Computed values

Compound  Space group  Case  Method  Electron work function [eV]
orthorhombic Sn5Rh3La2 (101)  Ibam, orthorhombic  top layer Rh, then Sn  r2SCAN meta-GGA  4.01
orthorhombic SnCu2BaSe4 (011)  Ama2, orthorhombic  top layer Se, then Ba2Se2  r2SCAN+rVV10  4.21
trigonal Ti4La5O15 (0001)  P-3c1, trigonal  top layer La, then 3 O  r2SCAN meta-GGA  1.96
Sr2ZnAl3  Cm  (010) surface, ending in Sr2ZnAl3 over Sr2ZnAl3  r2SCAN meta-GGA  3.30
Fe4NdSb12 skutterudite (110)  -  top layer Sb, then 2 Sb  r2SCAN meta-GGA  4.62
hexagonal Pt2CeB (10-11)  P6_222, hexagonal  top layer Ce, then CePt  r2SCAN meta-GGA  2.29
triclinic Mo6LaSe4S4 (101)  P1, triclinic  top layer Se, then S  r2SCAN meta-GGA  5.14
cubic Ga5MgO8 (111)  F-43m, cubic  top layer Ga, then Mg  r2SCAN meta-GGA  2.79
CsCl-type AgY (100)  -  top layer Y, then Ag  r2SCAN meta-GGA  3.25
tetragonal GaCuMg4 (110)  I422, tetragonal  top layer half a plane of Mg, then Mg  r2SCAN meta-GGA  3.67
triclinic Ru7Sr2O18 (010)  P-1, triclinic  top layer O, then RuO, O and O  r2SCAN meta-GGA  5.48
Co16Nb6Si7 G phase (100)  -  top layer 4 Co, then 4 Co and Nb  r2SCAN meta-GGA  4.36